Computed values

At the one-shot HSE06 on r²SCAN+rVV10 orbitals and geometries level, an unsupported 8-cation-layer HfO<sub>2</sub> (010) slab cleaved from the centrosymmetric orthorhombic Pbcn phase (4.9 x 5.7 x 5.2 Å reference cell for hkl, uncovered surfaces) (remark: this method missed its lab check; the k-mesh can miss a band edge) shows an ionization energy from the bulk VBM averaged over both surfaces of 8.56 eV.
According to r²SCAN+rVV10, an unsupported (-101) nanosheet comprising 8 cationic layers of m-ZrO<sub>2</sub> (P21/c) (after in-plane lattice relaxation, areas referred to the as-cut slab, bare surfaces) (remark: the same calculation in HSE06 missed its lab check; the k-mesh can miss a band edge) has an ionization energy from the bulk VBM averaged over both surfaces of 6.83 eV.